## amorphous InGaZnO4 of low density (5.53 g/cm³), O atom (neighbours Ga at 1.85 Å (which has 5 O), Ga at 1.87 Å (4 O), In at 2.19 Å (5 O)), defect-free, quenched sample 5, 1 eV broadening, energy scale calibrated to ZnO's measured peak
r2SCAN with a full core hole results
remark: not checked against measurements; a learned potential made the glass
O K-edge XANES peak height (absolute cross section, peak 1 of 4): 0.94 Mb
maximum cross-section σ_max of O K-edge absorption peak 2 of 4: 1.05 Mb
σ_abs at the 3rd of 4 O K-edge peaks: 0.58 Mb
σ_abs at the 4th of 4 O K-edge maxima: 0.50 Mb